DFT results

With HSE06 with spin–orbit coupling, we obtain for hole-type charge carriers in BiPSr2Zn (P21/m) a Seebeck coefficient S at room temperature and doping concentration 1e+18 cm⁻³ of 304 uV/K, a Seebeck coefficient S at room temperature and doping concentration 1e+19 cm⁻³ of 134 uV/K and a Seebeck coefficient S at room temperature and doping concentration 1e+20 cm⁻³ of 44 uV/K. Calculations on nickel tantalate (P321) with r2SCAN+U (remark: without LO-TO splitting) yield a highest optical phonon frequency at Γ of 887 1/cm. Calculations on scandium(III) telluride (P21/m) (calculated at 300 K) with r2SCAN+rVV10 yield a κph of 3.4 W/m·K, a lattice thermal conductivity without isotope scattering of 3.4 W/m·K, a lattice thermal conductivity κL for 100 nm grains of 2.1 W/m·K, a phononic thermal diffusivity of 2.5 mm²/s, a CV of 1.33 MJ/(m³ K) and a heat-capacity-weighted phonon–phonon linewidth in per cent of frequency of 1.6. With HSE06 with spin–orbit coupling, we obtain for hole-type charge carriers in La3S6Sb (Cmc21) a Seebeck coefficient S at T = 600 K and doping concentration 1e+18 cm⁻³ of 718 uV/K, a Seebeck coefficient S at T = 600 K and doping concentration 1e+19 cm⁻³ of 520 uV/K, a Seebeck coefficient S at T = 600 K and doping concentration 1e+20 cm⁻³ of 320 uV/K and a Seebeck coefficient S at T = 600 K and doping concentration 1e+21 cm⁻³ of 113 uV/K. With r2SCAN with spin–orbit coupling, we obtain for hole-type charge carriers in olivine-type magnesium thioaluminate a Seebeck coefficient S at T = 900 K and doping concentration 1e+18 cm⁻³ of 797 uV/K, a Seebeck coefficient S at T = 900 K and doping concentration 1e+19 cm⁻³ of 599 uV/K, a Seebeck coefficient S at T = 900 K and doping concentration 1e+20 cm⁻³ of 401 uV/K and a Seebeck coefficient S at T = 900 K and doping concentration 1e+21 cm⁻³ of 205 uV/K. Calculations on Ba2SrV2O8 (R3m) with DFT-r2SCAN yield a volume of 15 Å³/atom. With r2SCAN with spin–orbit coupling, we obtain for electrons in MoO3 (Cmcm) a peak relaxation-time-normalized power factor at room temperature of 25 ×10¹⁰ W/(m K² s), a peak relaxation-time-normalized power factor at 600 K of 52 ×10¹⁰ W/(m K² s) and a peak relaxation-time-normalized power factor at 900 K of 77 ×10¹⁰ W/(m K² s). With DFT-r2SCAN, we obtain for F7HfY (P21) (remark: signs depend on the cell's orientation) an electro-optic coefficient r22 of 0.50 pm/V, an electro-optic coefficient r32 of 0.23 pm/V, an electro-optic coefficient r12 of -0.15 pm/V, an electro-optic coefficient r43 of 0.12 pm/V, an electro-optic coefficient r52 of 0.07 pm/V and an electro-optic coefficient r61 of 0.04 pm/V. Calculations on Ca3Si2Sr (Pmc21) with DFT-r2SCAN yield a directionally averaged high-frequency permittivity of 12.37. With DFT-r2SCAN, we obtain for tetragonal spinel lithium zinc niobate (remark: signs depend on the cell's orientation) an e14 component of the piezoelectric stress tensor of -0.12 C m⁻². With r2SCAN with spin–orbit coupling, we obtain for hole-type charge carriers in In2S2Se2Sr (Cccm) a Seebeck coefficient S at room temperature and doping concentration 1e+18 cm⁻³ of 589 uV/K, a Seebeck coefficient S at room temperature and doping concentration 1e+19 cm⁻³ of 392 uV/K, a Seebeck coefficient S at room temperature and doping concentration 1e+20 cm⁻³ of 204 uV/K and a Seebeck coefficient S at room temperature and doping concentration 1e+21 cm⁻³ of 66 uV/K. With DFT-r2SCAN, we obtain for CuMgO2 (I41/amd) an average on-site IFC (Cu) of 215 N/m, an average on-site IFC (Mg) of 171 N/m and an average on-site IFC (O) of 190 N/m.